{"compound": "rock salt LiCl", "system": "+3.6% equibiaxial strain in (001), other strain components zero", "method": "DFT (PBEsol)", "electron effective mass [mₑ]": 0.46}
{"compound": "tetragonal ordered AlP0.5Sb0.5", "space_group": "No. 115", "system": "+1.5% strain along [001], no Poisson relaxation", "method": "PBE+D3", "remark": "doubtful", "electron effective mass [mₑ]": 0.20}
{"compound": "tetragonal Al3P2Sb", "space_group": "No. 119", "method": "GLLB-SC", "remark": "doubtful", "electron effective mass [mₑ]": 0.35}
{"compound": "rhombohedral MgTiS3", "space_group": "No. 148", "method": "DFT (PBEsol)", "electron effective mass [mₑ]": 1.03}
{"compound": "trigonal ordered In0.5Al0.5P", "space_group": "No. 156", "system": "cell parameters taken from GaAlP2", "method": "mBJ", "remark": "doubtful", "electron effective mass [mₑ]": 0.39}
{"compound": "O3-NaScO2", "system": "(0001) biaxial strain, ε = -1%", "method": "r2SCAN meta-GGA", "electron effective mass [mₑ]": 1.12}
{"compound": "tetragonal ordered Sc0.5In0.5N", "space_group": "No. 129", "system": "2:2 superlattice", "method": "DFT-LDA", "remark": "doubtful: the gap is so narrow that the bands may be inverted", "electron effective mass [mₑ]": 0.28}
{"compound": "α-quartz SiO2", "space_group": "No. 152", "system": "(0001) biaxial strain, ε = +2%", "method": "DFT (PBEsol)", "electron effective mass [mₑ]": 0.51, "experiment": "SiO2 (amorphous): electron mass 0.5 m_e (film, tunnelling effective mass, thermally grown thin oxide, Fowler-Nordheim tunnelling)"}
{"compound": "tetragonal TiSi3C4", "space_group": "No. 115", "method": "DFT (PBEsol)", "electron effective mass [mₑ]": 0.37}
{"compound": "KYTe2", "space_group": "R-3m", "method": "LDA (VWN)", "electron effective mass [mₑ]": 0.46}
{"compound": "rock salt BaTe", "method": "PBE+D3(BJ)", "electron effective mass [mₑ]": 0.37}
{"compound": "Tl2Bi2TeSe3", "space_group": "Cm", "method": "DFT (PBE)", "electron effective mass [mₑ]": 0.12}
{"compound": "cubic BAs", "system": "+3% equibiaxial strain in (001), other strain components zero", "method": "GFN1-xTB (tight binding)", "electron effective mass [mₑ]": 0.39}
{"compound": "rock-salt CsF", "space_group": "Fm-3m", "system": "at 4 GPa", "method": "r2SCAN meta-GGA", "electron effective mass [mₑ]": 0.55}
{"compound": "Na3As-type Li3P", "system": "+1.5% equibiaxial strain in (11-20), other strain components zero", "method": "PBE+D3", "electron effective mass [mₑ]": 0.30}
{"compound": "trigonal ScAgSe2", "space_group": "No. 164", "system": "(0001) biaxial strain, ε = +0.75%", "method": "GLLB-SC", "electron effective mass [mₑ]": 0.72}